Simulation summary

* In₂O₃ with an amorphous structure, O atom (bonded to 3 In at 2.07 to 2.11 Å) (the higher in coupling of 2 such), defect-free, melt-quenched sample 7: r2SCAN with semicore states (remark: such values missed their lab check; a learned potential made the glass) ¹⁷O quadrupolar coupling constant C_Q 4.79 MHz
* α-quartz silica (#154), Ge substituting for Si neighboring Ga substituting for Si (Ge_Si–Ga_Si), charge 0, spin 1/2, about C1 symmetry, nucleus: O with 1 Si at 1.60 Å and 1 Ga at 1.78 Å, 2.75 Å from the atom with the most spin: r2SCAN on HSE06 geometries (remark: HSE06, which gave the structure, may spread the hole too far) ¹⁷O nuclear quadrupole coupling e²Qq/h -3.95 MHz, spin-up minus spin-down electron count in the atom's Voronoi cell 0.107 electrons
* substitutional Sc at the Si site 1.9 Å below the Co/Si-terminated CoSi₂(110) surface: rev-vdW-DF2 z(Sc) − z(top atoms of clean surface) -1.78 angstrom, Sc displacement from the ideal lattice site 0.09 angstrom, minimum Sc–Co interatomic distance 2.40 angstrom, minimum Sc–Si interatomic distance 2.71 angstrom, Bader charge of the scandium atom 1.33 e, maximum relaxation distance of any host atom 0.19 angstrom
* Ge–Ge bond cleavage in the SiGe cluster model Ge(SiH₃)₂(OH)-GeH₃ by HF₂⁻ in aqueous solution, 3 additional explicit water molecules, 1 M etchant, direct pathway without adduct formation: ωB97M-V/C-PCM//B3LYP-D4 (remark: this method missed its lab check) ΔG(separated reactants → reactant complex) at 25 °C 25.8 kJ mol⁻¹, Gibbs free energy change from the separated reactants to the bond-cleaved intermediate bearing a new group on the central atom at 25 °C 115.2 kJ mol⁻¹, Gibbs free energy change from the isolated reactants to the second transition state (hydrogen transfer) at 25 °C 129.1 kJ mol⁻¹, G(product complex) − G(separated reactants) at 25 °C 16.9 kJ mol⁻¹
* Al(CH₃CH(CH₂)CH₃)Cl* → AlCl* + CH₃CH(CH₂)CH₃* on the Al-terminated Ni₂Al₃(101̄1) surface: r2SCAN+rVV10//rev-vdW-DF2 (remark: this method puts whole depositions too far uphill) reaction energy E_rxn, non-interacting separate adsorbates -0.36 eV
* amorphous ternary oxide containing indium and zinc in a mole ratio of 1 to 3, O atom (bonded to 2 In and 2 Zn; 2.77 Å from the defect) at interstitial H (charge -1; as a hydroxyl; nearest metals Zn at 2.3 Å, Zn at 2.5 Å, Zn at 2.7 Å, In at 2.7 Å and In at 2.7 Å): HSE06 on r2SCAN geometries (remark: such values missed their lab check; a learned potential made the glass; it may ionize in a larger cell; metals trap two of the electrons, and in HSE06 such forms are almost never as stable as charge +1; the sign means little, as η is near 1) ¹⁷O quadrupolar coupling constant C_Q 2.98 MHz
* amorphous Al₂O₃ bearing 7.2 fluorine atoms per square nanometer, surface O atom (bonded to 3 Al; 2.4 Å below the adsorbate-free surface's top heavy atom) beside intact adsorbed MgCp2, surface concentration Γ = 0.90 nm⁻²: r2SCAN ΔSCF on r2SCAN+rVV10 geometries (remark: its lab check passed, but had no case like this; one small patch, and a learned potential made the glass; the surface is metastable, as it has a lower form; partly dissociated, with a bond stretched by over 18%; a bond of the surface opens) EB(O 1s) (adsorbate-free surface E_vac = 0, calibrated to one experimental line) 537.72 eV, binding energy offset of the oxygen 1s photoemission peak from the substrate's own peak 0.00 eV, ΔBE_initial(O 1s) vs. substrate peak -0.19 eV, final-state contribution to the O 1s core-level shift relative to the substrate peak 0.19 eV
* 1L-PtS₂ on polar 1L-CuBiP₂S₆, √3×√3 PtS₂ on the Cu side of the 1×1 polar layer, rotated 30°, polar layer strained to match and polarized toward the interface: HSE06 on r2SCAN+rVV10 geometries (remark: not checked against measurements) ΔEC (PtS₂ − polar layer) -0.928 eV, conduction band edge Ec of PtS₂ with respect to the vacuum level beneath the polar layer -4.574 eV